Computed values

compound, symmetry, case, method, remark, result, lab value
mixed H/OH-terminated Si(111) (H:OH = 2:1), -, -, DFT (PBEsol), counted from the hydrogen-terminated face, change in surface stress (Δf) 0.0271 N/m, -
BaRhPb, P4/nmm, -, DFT (PBE), -, average volume per atom 30.8 Å^3/atom, -
barium gallium silicide BaGa2Si2, #139, (114)-oriented surface, r2SCAN meta-GGA, -, surface energy per unit area 0.53 J m⁻², -
calcium iridium oxide Ca3IrO, #221, -, r2SCAN meta-GGA, -, average volume per atom 19.7 Å^3/atom, -
thorium triselenide (ThSe3), #11, -, vdW-DF-cx, -, net magnetization 0.00 Bohr magnetons per atom, -
γ-GaSe, R3m, -, r2SCAN+D4, -, ρ_calc 5.01 g/cm^3; decomposition energy (negative if stable) -92 meV atom⁻¹, "GaSe (hexagonal, P63/mmc): density = 5.03 g/cm³"
ZnCr2O7, C2/c, -, r2SCAN+U, -, average volume per atom 14.3 Å^3/atom, -
LiLaSiS4, #40, -, r2SCAN+rVV10, -, E_form -1.65 eV per atom, -